Compound & Case & Method & Remark & Result \\
\hline
the reaction MoF5* + Al* → MoF4* + AlF* on Mo(110) precovered with 14.3 Al per nm² & 1.12 nm² cell & harmonic transition-state theory on rev-vdW-DF2 & this method missed its lab check on clean surfaces' barriers; an adsorbed state may be short-lived; it may split as it lands; may be too fast, as any rise to the separated fragments isn't counted & log10 of the forward rate constant in s⁻¹ (200 °C, per site at unit coverages) 7.7; log10 of the forward rate constant in s⁻¹ (300 °C, per site at unit coverages) 8.7; log10 of the forward rate constant in s⁻¹ (400 °C, per site at unit coverages) 9.4 \\
the reaction Rh(C2H4)2(Cp)* + O* → Rh(C2H4)2* + cyclo[CH(O)CHCHCHCH]* on Rh(111) precovered with 10.2 O per nm² & 1.57 nm² cell & harmonic transition-state theory on r2SCAN+rVV10//rev-vdW-DF2 & the same calculation in rev-vdW-DF2 missed its lab check on clean surfaces' barriers; includes a transfer of charge that depends on the cell, and is probably overstated; the energy of spin polarization is rev-vdW-DF2's; only an estimate, as no saddle converged; the slab's lower magnetic state isn't used; may be too fast, as any rise to the separated fragments isn't counted & log10 of the forward rate constant in s⁻¹ (200 °C, per site at unit coverages) -1.9; log10 of the forward rate constant in s⁻¹ (300 °C, per site at unit coverages) 0.9; log10 of the forward rate constant in s⁻¹ (400 °C, per site at unit coverages) 2.8 \\
CH$_{3}$OH* → CH$_{3}$O* + H* on Ru(0001) at a TMM precoverage of 2.9 nm⁻² & 1.02 nm² cell, tmm: trimethylenemethane & harmonic transition-state theory on r2SCAN+rVV10//rev-vdW-DF2 & the same calculation in rev-vdW-DF2 missed its lab check on clean surfaces' barriers & log10 of the forward rate constant in s⁻¹ (200 °C) 4.8; log10 of the forward rate constant in s⁻¹ (300 °C) 5.8; log10 of the forward rate constant in s⁻¹ (400 °C) 6.5; log10 of the backward rate constant in s⁻¹ (300 °C, per site at unit coverages) 1.0; log10 of the reaction probability per collision from the gas (300 °C, if the layer doesn't block it) -6.6 \\
the reaction (CH3)3CNH2* → CH3C(CH2)(CH3)NH2* + H* on Ir(111) precovered with 1.9 (MeCp) per nm² & 1.61 nm² cell & harmonic transition-state theory on rev-vdW-DF2 & this method missed its lab check on clean surfaces' barriers; may be too fast, as any rise to the separated fragments isn't counted & log10 of the forward rate constant in s⁻¹ (200 °C) 4.1; log10 of the forward rate constant in s⁻¹ (300 °C) 5.5; log10 of the forward rate constant in s⁻¹ (400 °C) 6.6 \\
splitting of surface-bound Si$_{3}$H$_{8}$ into adsorbed SiH$_{3}$SiH$_{2}$SiH$_{2}$ and one hydrogen adatom on the silicon-terminated (112) face of tetragonal MoSi$_{2}$ precovered with 6.5 bromine atoms per square nanometer & 1.24 nm² surface supercell & harmonic transition-state theory on r2SCAN+rVV10//rev-vdW-DF2 & the same calculation in rev-vdW-DF2 missed its lab check on clean surfaces' barriers; the surface itself rearranges; the layer has a lower arrangement that the search missed; the layer rearranges into a higher form than its reference, and a lower one may exist & log10 of the forward rate constant in s⁻¹ (200 °C) 0.8; log10 of the forward rate constant in s⁻¹ (300 °C) 2.7; log10 of the forward rate constant in s⁻¹ (400 °C) 4.0 \\
surface reaction CH$_{2}$CHCHC_ads → CHCHCHC_ads + H_ads on single-crystal Pt(111) & - & harmonic transition-state theory on RPBE//rev-vdW-DF2 & - & log10 of the forward rate constant in s⁻¹ (200 °C) 7.3; log10 of the forward rate constant in s⁻¹ (300 °C) 8.4; log10 of the forward rate constant in s⁻¹ (400 °C) 9.3; log10 of the backward rate constant in s⁻¹ (300 °C, per site at unit coverages) 8.4 \\
reaction Ru(cyclo[C(CH2CH2)CHCHCHCH])(EtCp)* → Ru(EtCp)* + cyclo[C(CH2CH2)CHCHCHCH]* on Al/Ru-terminated RuAl(110) & - & harmonic transition-state theory on r2SCAN+rVV10//rev-vdW-DF2 & the same calculation in rev-vdW-DF2 missed its lab check on barriers; an adsorbate's ring lies on the surface, and has nearly left its metal; the slab's lower magnetic state isn't used & log10 of the forward rate constant in s⁻¹ (200 °C) 5.9; log10 of the forward rate constant in s⁻¹ (300 °C) 7.3; log10 of the forward rate constant in s⁻¹ (400 °C) 8.2 \\
the reaction COH* → OH* + C* on Hf/N-terminated HfN(100) & - & harmonic transition-state theory on optB88-vdW//rev-vdW-DF2 & the same calculation in rev-vdW-DF2 missed its lab check on barriers & log10 of the forward rate constant in s⁻¹ (200 °C) 12.7; log10 of the forward rate constant in s⁻¹ (300 °C) 12.8; log10 of the forward rate constant in s⁻¹ (400 °C) 12.8; log10 of the backward rate constant in s⁻¹ (300 °C, per site at unit coverages) -5.2 \\
reaction RhCl(CO)2* → RhCl(CO)* + CO* on Si-terminated MnP-type RhSi(011) (axes b < a < c) precovered with 7.6 CH3 per nm² & 1.58 nm² surface supercell & harmonic transition-state theory on r2SCAN+rVV10//rev-vdW-DF2 & the same calculation in rev-vdW-DF2 missed its lab check on clean surfaces' barriers; the surface itself rearranges; the layer rearranges into a higher form than its reference, and a lower one may exist; the search may have missed a lower arrangement of the layer; the barrier may be far too high, as the top wasn't joined to the reactant; no saddle, as the path falls straight to the products; may be too fast, as any rise to the separated fragments isn't counted & log10 of the forward rate constant in s⁻¹ (200 °C) 8.0; log10 of the forward rate constant in s⁻¹ (300 °C) 8.9; log10 of the forward rate constant in s⁻¹ (400 °C) 9.6 \\
the reaction SiI3* → SiI2* + I* on Ni/Si-terminated NiSi(010) (axes b < a < c) & - & harmonic transition-state theory on r2SCAN+rVV10//rev-vdW-DF2 & the same calculation in rev-vdW-DF2 missed its lab check on barriers; an adsorbate has partly split & log10 of the forward rate constant in s⁻¹ (200 °C) 10.9; log10 of the forward rate constant in s⁻¹ (300 °C) 11.1; log10 of the forward rate constant in s⁻¹ (400 °C) 11.3 \\
reaction HCO* → CO* + H* on Al-terminated D023-ZrAl$_{3}$(110) & - & harmonic transition-state theory on r2SCAN+rVV10//rev-vdW-DF2 & the same calculation in rev-vdW-DF2 missed its lab check on barriers; the barrier may be too low, as DFT didn't follow the whole path & log10 of the forward rate constant in s⁻¹ (200 °C) 2.4; log10 of the forward rate constant in s⁻¹ (300 °C) 4.4; log10 of the forward rate constant in s⁻¹ (400 °C) 5.8; log10 of the backward rate constant in s⁻¹ (300 °C, per site at unit coverages) 4.8 \\
reaction SiH3Cl* → SiH3* + Cl* on Si-terminated IrSi(011) (axes b < a < c) precovered with 8.9 Cl per nm² & 1.57 nm² surface supercell & harmonic transition-state theory on r2SCAN+rVV10//rev-vdW-DF2 & the same calculation in rev-vdW-DF2 missed its lab check on clean surfaces' barriers; the layer rearranges into a higher form than its reference, and a lower one may exist & log10 of the forward rate constant in s⁻¹ (200 °C) -11.3; log10 of the forward rate constant in s⁻¹ (300 °C) -7.3; log10 of the forward rate constant in s⁻¹ (400 °C) -4.4; log10 of the backward rate constant in s⁻¹ (300 °C, per site at unit coverages) -11.7; log10 of the reaction probability per collision from the gas (300 °C, if the layer doesn't block it) -20.2 \\
C–SiCl$_{2}$ bond scission in cyclo[CH(SiCl$_{2}$)CHCHCHCH]* giving (Cp)* + SiCl$_{2}$* on Si/Ti-terminated C54-TiSi$_{2}$(131) (lattice axes a < b < c) & - & harmonic transition-state theory on r2SCAN+rVV10//rev-vdW-DF2 & the same calculation in rev-vdW-DF2 missed its lab check on barriers & log10 of the forward rate constant in s⁻¹ (200 °C) 4.8; log10 of the forward rate constant in s⁻¹ (300 °C) 6.3; log10 of the forward rate constant in s⁻¹ (400 °C) 7.4; log10 of the backward rate constant in s⁻¹ (300 °C, per site at unit coverages) -5.9 \\
CH$_{2}$CC(a) → CH$_{2}$(a) + C2(a) at the Al-terminated Ni$_{2}$Al$_{3}$(10-11) surface & - & harmonic transition-state theory on r2SCAN+rVV10//rev-vdW-DF2 & the same calculation in rev-vdW-DF2 missed its lab check on barriers & log10 of the forward rate constant in s⁻¹ (200 °C) 0.0; log10 of the forward rate constant in s⁻¹ (300 °C) 2.3; log10 of the forward rate constant in s⁻¹ (400 °C) 3.9; log10 of the backward rate constant in s⁻¹ (300 °C, per site at unit coverages) 4.3 \\
the reaction Al(CH3CH(CH2)CH3)(hfac)* → Al(hfac)* + CH3CH(CH2)CH3* on Al/Cu-terminated θ-CuAl2(101) & hfac: hexafluoroacetylacetonate & harmonic transition-state theory on rev-vdW-DF2 & this method missed its lab check on barriers & log10 of the forward rate constant in s⁻¹ (200 °C) 3.7; log10 of the forward rate constant in s⁻¹ (300 °C) 5.3; log10 of the forward rate constant in s⁻¹ (400 °C) 6.4; log10 of the backward rate constant in s⁻¹ (300 °C, per site at unit coverages) 9.1 \\
surface reaction Si$_{2}$H$_{6}$(ads) → SiH$_{3}$SiH$_{2}$(ads) + H(ads) on Co/Si-terminated CoSi(100) initially covered with 8.5 Cl adatoms per nm² & 1.17 nm² surface supercell & harmonic transition-state theory on optB88-vdW//rev-vdW-DF2 & the same calculation in rev-vdW-DF2 missed its lab check on clean surfaces' barriers; the surface itself rearranges; it may split as it lands; the layer rearranges into a higher form than its reference, and a lower one may exist & log10 of the forward rate constant in s⁻¹ (200 °C) -5.9; log10 of the forward rate constant in s⁻¹ (300 °C) -3.0; log10 of the forward rate constant in s⁻¹ (400 °C) -0.9 \\